Nb2CoRh5 [Amm2] / r2SCAN meta-GGA / bulk modulus 255 GPa
RbGeI3 [P212121] / r2SCAN+rVV10 / bulk modulus 13 GPa
Y5CuS4 [C2/m] / r2SCAN meta-GGA / bulk modulus 86 GPa
VAu3 [P4/nmm] / r2SCAN meta-GGA / bulk modulus 133 GPa
Cr3Mn2Ga2 [R-3m] / r2SCAN meta-GGA / bulk modulus 92 GPa
SrAg3O4 [Pm-3n] / r2SCAN meta-GGA / bulk modulus 129 GPa
ScFeZn11 [C2/m] / r2SCAN meta-GGA / bulk modulus 99 GPa
La3YO6 [Ia-3] / r2SCAN meta-GGA / bulk modulus 123 GPa
MgTaIr2 [I4/mmm] / r2SCAN meta-GGA / bulk modulus 241 GPa
cubic potassium metaniobate / r2SCAN meta-GGA / bulk modulus 195 GPa; vs observed: KNbO3 (perovskite, Amm2): bulk modulus = 138 GPa
RbMnTe2 [I-4m2] / r2SCAN+rVV10 / bulk modulus 25 GPa
Hf2V2GeSi [P4mm] / r2SCAN meta-GGA / bulk modulus 169 GPa
Ca2LaZn6 [P6/mmm] / r2SCAN meta-GGA / bulk modulus 49 GPa
Pt2CuSn [I4/mmm] / r2SCAN meta-GGA / bulk modulus 196 GPa
apatite-type Ca5V3O12Cl / r2SCAN meta-GGA / bulk modulus 74 GPa
La2Pt2Ag [P4/mbm] / r2SCAN meta-GGA / bulk modulus 86 GPa
ScZnGa2 [P4/mmm] / r2SCAN meta-GGA / bulk modulus 90 GPa
Sr2Ge2Bi [P4/mbm] / r2SCAN+rVV10 / bulk modulus 47 GPa
Y3Ni2Si4 [C2/m] / r2SCAN meta-GGA / bulk modulus 111 GPa
TbNb6Sn6 [P6/mmm] / r2SCAN meta-GGA / bulk modulus 126 GPa
Ca5AuGa2 [I4/mcm] / r2SCAN meta-GGA / bulk modulus 36 GPa
edenharterite TlPbAs3S6 / r2SCAN meta-GGA / bulk modulus 18 GPa
ZrPd2Ag [Pmmn] / r2SCAN meta-GGA / bulk modulus 160 GPa
Ti3Co2Al3 [P-62m] / r2SCAN meta-GGA / bulk modulus 138 GPa
Zr3Al3N [Fd-3m] / r2SCAN meta-GGA / bulk modulus 144 GPa
Mg4PdGa [I422] / r2SCAN meta-GGA / bulk modulus 64 GPa
B1 holmium(III) nitride / r2SCAN meta-GGA / bulk modulus 179 GPa
CaYIn4 [Pmmm] / r2SCAN meta-GGA / bulk modulus 53 GPa
Heusler Rh2MnGe [Fm-3m] / r2SCAN meta-GGA / bulk modulus 209 GPa
Hf4ZnC2Bi [P-6m2] / r2SCAN meta-GGA / bulk modulus 132 GPa
YMgIr2Ga2 [P-3m1] / r2SCAN meta-GGA / bulk modulus 121 GPa
ScPd7As2 [I4/mmm] / r2SCAN meta-GGA / bulk modulus 154 GPa